Calculated properties

We ran r²SCAN+rVV10 on BN (space group P6₃/mmc) (layered hexagonal structure, in tension along [2-1-10], other stresses relaxed) (remark: past the first instability in r2SCAN+rVV10) and found that its min. phonon freq. (25% tensile strain, small-supercell q-points, excl. Γ acoustic modes, imaginary if < 0) is 2.22 THz and its min. phonon freq. (27.5% tensile strain, small-supercell q-points, excl. Γ acoustic modes, imaginary if < 0) is -5.46 THz.
When NbAl₃ (space group I4/mmm) (D022 structure, in uniaxial strain normal to (110), lateral lattice held) is calculated with r²SCAN, the min. phonon freq. (18% tensile strain, small-supercell q-points, excl. Γ acoustic modes, imaginary if < 0) is 1.69 THz.